[LDA] 3R-NbS2 (space group R3m, rhombohedral): reflectivity at 589 nm = 29.09 %, refractive index at 589 nm = 3.325, optical constant k at λ = 589 nm = 0.226, refractive index at 193 nm = 1.750, optical constant k at λ = 193 nm = 2.283
[PBEsol] Ba2YZrO6 (space group C2/m, monoclinic), (010)-plane biaxial strain: +2.25%, cell clamped out of plane: reflectivity at 589 nm = 8.032 %, refractive index at 589 nm = 1.789, optical constant k at λ = 589 nm = 0.047, refractive index at 193 nm = 2.501, optical constant k at λ = 193 nm = 1.238
[LDA] Ir7Hg (space group Fm-3m), -1.5% biaxial strain in the (111) plane: reflectivity at 589 nm = 76.17 %, refractive index at 589 nm = 2.357, optical constant k at λ = 589 nm = 5.318, refractive index at 193 nm = 1.252, optical constant k at λ = 193 nm = 1.760
[RS-DDH] TiZrO4 (space group C2/m), +3% uniaxial strain along [001]: reflectivity at 589 nm = 12.40 %, refractive index at 589 nm = 2.087, optical constant k at λ = 589 nm = 0.000, refractive index at 193 nm = 2.499, optical constant k at λ = 193 nm = 1.230; vs lab value: TiZrO4 (Pbcn): refractive index 2.2 (film, at 500 nm)
[optB86b-vdW] Zr2Co2Li (space group Immm, orthorhombic), -3% [010] uniaxial strain: reflectivity at 589 nm = 55.46 %, refractive index at 589 nm = 3.537, optical constant k at λ = 589 nm = 3.344, refractive index at 193 nm = 0.696, optical constant k at λ = 193 nm = 2.199
[rSCAN] TaMoN (space group P4/nmm, tetragonal): reflectivity at 589 nm = 48.89 %, refractive index at 589 nm = 3.635, optical constant k at λ = 589 nm = 2.640, refractive index at 193 nm = 1.563, optical constant k at λ = 193 nm = 2.769
[PBEsol] Al2GaP2As (space group I4mm, tetragonal): reflectivity at 589 nm = 47.80 %, refractive index at 589 nm = 4.915, optical constant k at λ = 589 nm = 1.637, refractive index at 193 nm = 0.978, optical constant k at λ = 193 nm = 2.787
[PBEsol] LaCuO3 (space group R-3c, rhombohedral), uniaxial strain ∥ [11-20]: +2%, transverse dimensions constant: reflectivity at 589 nm = 43.37 %, refractive index at 589 nm = 1.407, optical constant k at λ = 589 nm = 2.036, refractive index at 193 nm = 2.099, optical constant k at λ = 193 nm = 0.650
[r2SCAN] PdNi2B (space group Cmcm, orthorhombic): reflectivity at 589 nm = 63.71 %, refractive index at 589 nm = 2.243, optical constant k at λ = 589 nm = 3.769, refractive index at 193 nm = 1.560, optical constant k at λ = 193 nm = 1.778
[LAK] 1T-PdSe2 (remark: doubtful: it relaxed to a cell whose proportions differ from the given one's by over 8%): reflectivity at 589 nm = 54.24 %, refractive index at 589 nm = 3.780, optical constant k at λ = 589 nm = 3.193, refractive index at 193 nm = 1.434, optical constant k at λ = 193 nm = 0.778
[r²SCAN+rVV10] Mg4GaSn5 (space group P4/mmm, tetragonal): reflectivity at 589 nm = 71.61 %, refractive index at 589 nm = 2.523, optical constant k at λ = 589 nm = 4.810, refractive index at 193 nm = 0.227, optical constant k at λ = 193 nm = 2.090
[r2SCAN] CoFeBi2O8 (space group Cmmm, orthorhombic): reflectivity at 589 nm = 30.73 %, refractive index at 589 nm = 2.680, refractive index at 193 nm = 1.545, optical constant k at λ = 193 nm = 0.973
[SCAN] TiVCr2N4 (space group Pmm2, orthorhombic), under 4.5 GPa: reflectivity at 589 nm = 40.01 %, refractive index at 589 nm = 2.683, optical constant k at λ = 589 nm = 2.079, refractive index at 193 nm = 2.210, optical constant k at λ = 193 nm = 1.716
[r2SCAN] HfAg5 (space group P4/mmm, tetragonal): reflectivity at 589 nm = 76.55 %, refractive index at 589 nm = 1.215, optical constant k at λ = 193 nm = 1.568
[r2SCAN] CdSn2Se3 (space group I4/mmm, tetragonal): reflectivity at 589 nm = 55.72 %, refractive index at 589 nm = 4.801, optical constant k at λ = 589 nm = 3.118, refractive index at 193 nm = 1.206, optical constant k at λ = 193 nm = 1.623
[r2SCAN] InAl4N2P3 (space group I-4m2, tetragonal), keeping the GaAl4N2P3 lattice: reflectivity at 589 nm = 24.60 %, refractive index at 589 nm = 2.955, optical constant k at λ = 589 nm = 0.183, refractive index at 193 nm = 2.227, optical constant k at λ = 193 nm = 2.375
[PBEsol] RuNiPt5Al (space group Pmm2, orthorhombic): reflectivity at 589 nm = 66.05 %, refractive index at 589 nm = 2.809, optical constant k at λ = 589 nm = 4.311, refractive index at 193 nm = 1.622, optical constant k at λ = 193 nm = 1.566
[PBEsol] FeBiO4 (space group I41md): reflectivity at 589 nm = 43.09 %, refractive index at 589 nm = 3.499, optical constant k at λ = 589 nm = 2.086, refractive index at 193 nm = 1.621, optical constant k at λ = 193 nm = 1.197
[HSE06+BSE] Sr2ZrO2S2 (space group I4/mmm, tetragonal): reflectivity at 589 nm = 17.19 %, refractive index at 589 nm = 2.417
[r2SCAN] LiMnAsO (space group Pmma, orthorhombic): reflectivity at 589 nm = 46.83 %, refractive index at 589 nm = 3.321, optical constant k at λ = 589 nm = 2.513, refractive index at 193 nm = 1.351, optical constant k at λ = 193 nm = 1.309
[PBEsol] YAsTe (space group Pnma, orthorhombic), +4.5% [001]/[100] shear strain: reflectivity at 589 nm = 36.95 %, refractive index at 193 nm = 1.337, optical constant k at λ = 193 nm = 2.283
[TM] V2ReAl (space group P42/mmc, tetragonal): reflectivity at 589 nm = 58.90 %, refractive index at 589 nm = 4.237, optical constant k at λ = 589 nm = 3.716, refractive index at 193 nm = 1.224, optical constant k at λ = 193 nm = 2.112
[PBEsol] trirutile Ta2VO6 (remark: not the ground state): reflectivity at 589 nm = 12.23 %, refractive index at 589 nm = 1.716, refractive index at 193 nm = 2.047
[PBEsol] Fe6GaGe (space group P-6m2, hexagonal), (0001)-plane biaxial strain: -3%, cell clamped out of plane: reflectivity at 589 nm = 62.98 %, refractive index at 589 nm = 2.991, optical constant k at λ = 589 nm = 4.048, refractive index at 193 nm = 1.858, optical constant k at λ = 193 nm = 1.993
[r2SCAN] Pd6Se (space group R-3m, rhombohedral), keeping the Pd6Te lattice: reflectivity at 589 nm = 63.42 %, refractive index at 589 nm = 2.380, optical constant k at λ = 589 nm = 3.821, refractive index at 193 nm = 1.328, optical constant k at λ = 193 nm = 1.696
[r2SCAN] BaLuCuFeO5 (space group P4mm, tetragonal) (remark: not the ground state): reflectivity at 589 nm = 13.75 %, refractive index at 589 nm = 2.153, refractive index at 193 nm = 2.170, optical constant k at λ = 193 nm = 0.696
[PBEsol] Ru2RhNi2Ga5 (space group R-3m, rhombohedral), -1% [0001] uniaxial strain: reflectivity at 589 nm = 47.58 %, refractive index at 589 nm = 2.796, optical constant k at λ = 589 nm = 2.632, refractive index at 193 nm = 2.441, optical constant k at λ = 193 nm = 2.360
[PBEsol] Ga6As3P2Sb (space group Cm, monoclinic), +3% [001] uniaxial strain: reflectivity at 589 nm = 43.96 %, refractive index at 193 nm = 0.991, optical constant k at λ = 193 nm = 2.484
[PBEsol] Pd6Cu2B (space group Fm-3m, cubic), (001)-plane biaxial strain: +3%, cell clamped out of plane: reflectivity at 589 nm = 63.39 %, refractive index at 589 nm = 2.075, optical constant k at λ = 589 nm = 3.635, refractive index at 193 nm = 1.512, optical constant k at λ = 193 nm = 1.631
[TPSS] Hf2NbB4 (space group Immm, orthorhombic): reflectivity at 589 nm = 52.42 %, refractive index at 589 nm = 3.374, optical constant k at λ = 589 nm = 3.038, refractive index at 193 nm = 2.115, optical constant k at λ = 193 nm = 2.040
[PBEsol] Zr8SiC3 (space group R-3m, rhombohedral), keeping the Ti8SiC3 lattice: reflectivity at 589 nm = 51.04 %, refractive index at 589 nm = 2.961, optical constant k at λ = 589 nm = 2.916, refractive index at 193 nm = 1.706, optical constant k at λ = 193 nm = 2.288
[PBEsol] BaYPd4 (space group F-43m, cubic): reflectivity at 589 nm = 53.10 %, refractive index at 589 nm = 2.961, optical constant k at λ = 589 nm = 3.093, refractive index at 193 nm = 1.065, optical constant k at λ = 193 nm = 1.739